Compound, Space group, Functional, Result
monoclinic Rb₂LiLaBr₆, "P2₁/c, monoclinic", r2SCAN+SOC, spin splitting ΔEVB 0.00 meV; valence-band spin-splitting constant 0.00 eV Å; conduction-band spin splitting 0.00 meV; conduction band spin splitting parameter αc 0.00 eV Å
tetragonal SrRhGe₃, "I4mm, tetragonal", DFT (r2SCAN), shear modulus G 41.0 GPa; elastic modulus 107 GPa; Poisson ratio 0.30; mass per unit volume 6.75 g/cm³; bulk modulus B 89.6 GPa; Ranganathan–Ostoja-Starzewski anisotropy index 0.01
orthorhombic Na₂CdBr₄, "Cmmm, orthorhombic", hybrid DFT (HSE06), calculated minimum direct band gap 4.38 eV; calculated Eg^SOC 4.27 eV; calculated minimum direct band gap with spin-orbit coupling 4.27 eV
monoclinic Ca₂Ni₂Ga, "C2/c, monoclinic", DFT (r2SCAN), average Bader volume per Ca atom 14.3 Å³; average Bader volume per Ni atom 21.5 Å³; average Bader volume per Ga atom 23.6 Å³
trigonal Cs₃TlNi₂F₉, "P-3m1, trigonal", r2SCAN+U, closest Ni–F contact distance 2.01 Å; closest Tl–F contact distance 2.41 Å; closest Cs–F contact distance 3.04 Å
Li3MnV2Se6, C2/m, DFT (r2SCAN), V quadrupolar coupling constant CQ (absolute value) 4.06 MHz; highest-frequency V NQR line 0.861 MHz
monoclinic Ba₄PdIn, "C2/c, monoclinic", DFT (r2SCAN), net spin moment 0.12 μ_B/atom
tetragonal VMo₄Ir₅, "P4/mmm, tetragonal", DFT (r2SCAN), ρλ product along the least favorable axis 13.4 ×10⁻¹⁶ Ω m²
triclinic C₆H₉Cl₃N₂O₅Sn, "P-1, triclinic", r2SCAN+rVV10, closest Sn–Cl contact distance 2.37 Å
anti-Th3P4-type Nd₄Sb₃, -, r2SCAN+rVV10, "plasma frequency 2.34 eV; vF,rms 2.52 ×10⁵ m/s; interconnect figure of merit ρλ 23.7 ×10⁻¹⁶ Ω m²"
cubic ScMo₂Al, "F-43m, cubic", DFT (r2SCAN), closest Mo–Mo contact distance 2.78 Å; closest Sc–Al contact distance 2.78 Å; closest Sc–Mo contact distance 2.78 Å
monoclinic Y₄Mg₅Co₂, "P2/m, monoclinic", DFT (r2SCAN), average Bader volume per Y atom 20.0 Å³; average Bader volume per Mg atom 26.0 Å³; average Bader volume per Co atom 30.8 Å³
orthorhombic TbPtSn, "Pnma, orthorhombic", DFT (r2SCAN), atomic volume 21.9 Å³/atom
orthorhombic NiRuIr₂, "Pmmm, orthorhombic", DFT (r2SCAN), Fermi-level density of states g(EF) in the presence of SOC 1.07 per eV per atom; cohesive energy per atom with spin-orbit coupling (SOC) 5.87 eV atom⁻¹
tetragonal AgCd₂GaSe₄, "I-42m, tetragonal", r2SCAN+rVV10, K0 57 GPa
tetragonal Nd₂ScSi₂, "P4/mbm, tetragonal", DFT (r2SCAN), electronic DOS at the Fermi energy 0.59 per eV per atom
monoclinic Mg₅Ga₄, "C2/m, monoclinic", DFT (r2SCAN), formation energy per atom -0.13 eV atom⁻¹
Sr2BN2F, Pnma, r2SCAN+SOC, spin splitting ΔEVB 0.00 meV; valence-band spin-splitting constant 0.00 eV Å; conduction-band spin splitting 0.00 meV; conduction band spin splitting parameter αc 0.00 eV Å
tetragonal Ti₄BiSb, "I4mm, tetragonal", DFT (r2SCAN), formation energy per atom -0.38 eV atom⁻¹
tetragonal Tl₂MnSnTe₄, "I-42m, tetragonal", r2SCAN+rVV10, shear modulus G 14.7 GPa; elastic modulus 37.4 GPa; Poisson ratio 0.27; mass per unit volume 7.07 g/cm³; bulk modulus B 26.6 GPa; Ranganathan–Ostoja-Starzewski anisotropy index 0.15
tetragonal Ni₂CuAuN, "P4/mmm, tetragonal", DFT (r2SCAN), "plasma frequency 3.62 eV; vF,rms 3.28 ×10⁵ m/s; interconnect figure of merit ρλ 14.0 ×10⁻¹⁶ Ω m²; lowest plasma frequency ωp 2.48 eV; largest principal value of ωp 4.07 eV; electrical resistivity times electron mean free path (ρ·λ) for transport along the best axis 11.5 ×10⁻¹⁶ Ω m²"
LuTaB4, Immm, DFT (r2SCAN), average Bader charge of Lu 1.54 e; average Bader charge of Ta 1.49 e; average Bader charge of B -0.76 e
monoclinic Li₃Ho₂ErSe₆, "C2/m, monoclinic", r2SCAN shifted to the HSE06 gap, refractive index n (λ → ∞) 2.46; electronic contribution to the dielectric constant 6.07; n(589 nm) 2.63; Δn (long-wavelength limit) 0.109; birefringence Δn at 589 nm 0.149; direct absorption onset at α = 1 μm⁻¹ 3.58 eV
tetragonal Pt₅CdP, "P4/mmm, tetragonal", DFT (r2SCAN), shear modulus G 66.5 GPa; elastic modulus 181 GPa; Poisson ratio 0.36; mass per unit volume 16.9 g/cm³; bulk modulus B 219 GPa; Ranganathan–Ostoja-Starzewski anisotropy index 1.1